Calculated properties

* alpha-aluminum oxide (#167), chlorine replacing oxygen next to calcium replacing aluminum (Cl_O–Ca_Al), charge +1, spin 1/2, about C1 symmetry, nucleus: Ca with 7 O at 2.09 to 2.86 Å and 1 Cl at 2.51 Å, part of the defect, 4.0 Å from the atom with the most spin: PBEsol on HSE06 geometries (remark: the isotropic part lacks core polarization) ⁴³Ca Fermi-contact hyperfine constant -7.42 MHz, anisotropic ⁴³Ca hyperfine constant b (A∥ = a + 2b) -4.40 MHz
* wurtzite AlN (P63mc), Ca on Al's site next to O on N's site, charge +1, spin 1/2, about C1 symmetry, nucleus: Ca with 4 N at 2.16 to 2.86 Å and 1 O at 2.20 Å, part of the defect, 2.22 Å from the atom with the most spin: PBEsol on HSE06 geometries (remark: the isotropic part lacks core polarization) ⁴³Ca Fermi-contact hyperfine constant 3.07 MHz, anisotropic ⁴³Ca hyperfine constant b (A∥ = a + 2b) -7.26 MHz